amorphous In-Ga-Zn oxide (In:Ga:Zn = 1:3:2), Ga atom (bonded to 4 O at 1.81 to 1.87 Å) (the higher in coupling of 2 such), defect-free, quenched sample 8 / r2SCAN (remark: such values missed their lab check; a learned potential made the glass) / C_Q (e²qQ/h) of ⁷¹Ga: 14.9 MHz / asymmetry parameter η of the electric field gradient tensor: 0.67
a-In–Ga–Zn–O with cation ratio In:Ga:Zn = 3:2:1, Ga atom (bonded to 4 O; 3.65 Å from the defect) at an O vacancy (charge 0; the missing O was bonded to 2 In, 1 Ga and 1 Zn; nearest metals In at 1.7 Å, Ga at 1.8 Å, Zn at 2.2 Å, In at 2.4 Å and In at 3.4 Å) / r2SCAN (remark: such values missed their lab check; a learned potential made the glass) / C_Q (e²qQ/h) of ⁷¹Ga: 9.2 MHz / asymmetry parameter η of the electric field gradient tensor: 0.62